{"compound": "[Ti(C₄H₆NO₄)(OH)₃(H₂O)]⁰(aq)", "system": "octahedral, singlet, ligand bound by 1 amine N and 1 carboxyl O, protonated at carboxyl O; ligand, in any protonation state: L-aspartate", "method": "B3LYP-D4/C-PCM with 12 explicit outer waters", "mean Ti–O_carboxyl distance [Å]": 2.053, "average Ti–N(amine) bond length [Å]": 2.242, "mean Ti–O(hydroxo) distance [Å]": 1.844, "average titanium–water bond length [Å]": 2.290, "total number of HBs donated to the outer solvating waters": 5, "total number of HBs accepted from the outer solvating waters": 7}
{"compound": "[TiO(C₂H₄NO₂)(OH)₂(H₂O)]- in aqueous media", "system": "octahedral, singlet, ligand bound by 1 amine N and 1 carboxyl O; ligand, in any protonation state: glycinate", "method": "B3LYP-D4/C-PCM with 12 explicit outer waters", "mean Ti–O_carboxyl distance [Å]": 2.074, "average Ti–N(amine) bond length [Å]": 2.273, "average Ti–O(oxo) bond length [Å]": 1.688, "mean Ti–O(hydroxo) distance [Å]": 1.914, "average titanium–water bond length [Å]": 2.640, "total number of HBs donated to the outer solvating waters": 6}
{"compound": "[TiO(C₃H₂O₄)(OH)₂]2- (solvent: water)", "system": "square pyramidal, singlet, ligand bound by 2 carboxyl O; ligand, in any protonation state: malonate", "method": "B3LYP-D4/C-PCM with 12 explicit outer waters", "mean Ti–O_carboxyl distance [Å]": 2.028, "average Ti–O(oxo) bond length [Å]": 1.696, "mean Ti–O(hydroxo) distance [Å]": 1.924, "total number of HBs donated to the outer solvating waters": 2, "total number of HBs accepted from the outer solvating waters": 9}